First-principles data

At the PBEsol on HSE06 geometries level, a vacancy–N defect pair (VGe–NGe) in diamond-cubic Ge (at the measured lattice, charge -2, spin 1/2, about Cs symmetry, nucleus: Ge with 4 Ge at 2.46 to 2.50 Å, 4.44 Å from the atom with the most spin, mean of 2 alike) (remark: probably depends on the cell's size; sensitive to the k-mesh) shows a Voronoi atomic spin population ρ of 0.015 electrons.

At the DFT-r2SCAN level, an O atom (bonded to 3 In and 1 Ga; 2.66 Å from the defect) at an O vacancy with one H 2.9 Å away (charge -1; as H on metal; the missing O was bonded to 3 In and 1 Zn; the metals nearest to the vacant site are In at 1.9 Å, In at 2.1 Å, Zn at 2.2 Å, In at 2.2 Å and In at 3.6 Å) in a-InGaZnO (In:Ga:Zn = 4:1:1) (remark: such values missed their lab check; a learned potential made the glass; it may ionize in a larger cell; metals trap two of the electrons, and in HSE06 such forms are almost never as stable as charge +1) shows a NQCC C_Q for ¹⁷O of 3.18 MHz and an electric field gradient asymmetry parameter of 0.01.